Q: What does DFT (PBEsol) give for the (100) surface of AuCuAl4 (I422) (6.1 Å film)?
A: The electronic DOS in a window of about ±0.2 eV centered on the Fermi energy is 0.463 states/eV per atom.

Q: What does DFT (PBE) give for the (001) surface plane of K3Cl2Br (Immm) (thickness t = 6.9 Å)?
A: The electron affinity (EA) is 1.56 eV.

Task: estimate the DFT (LDA) result for Rb2TeBr6 (Fm-3m).
Answer: low-frequency dielectric constant 10.5

Q: What does DFT (PBE) give for the (100) surface plane of CuNiAl (I4mm) (thickness t = 4.4 Å)?
A: The E_vac − EF is 4.41 eV.

Task: estimate the DFT (PBEsol) result for the (110) surface of delta′-Ti2N (I41/amd) (4.4 Å film).
Answer: electronic DOS in a window of about ±0.2 eV centered on the Fermi energy 1.247 states/eV per atom

Task: estimate the DFT (LDA) result for a thin film exposing the (010) face of KO3Cl (about 11 Å thick, with sulfur in place of the outermost oxygen).
Answer: calculated minimum direct band gap 3.346 eV

Q: What does SevenNet-l3i5 (machine-learned potential) give for the (010) surface plane of FeB-type YNi (thickness t = 8.2 Å)?
A: The surface energy σ is 0.94 J/m2.

Q: What does DFT (PBEsol) give for Mg3Zn2CdS3Se3 (P31m)?
A: The mean high-frequency relative permittivity is 5.586 and the long-wavelength refractive index n∞ averaged over polarisation directions is 2.363.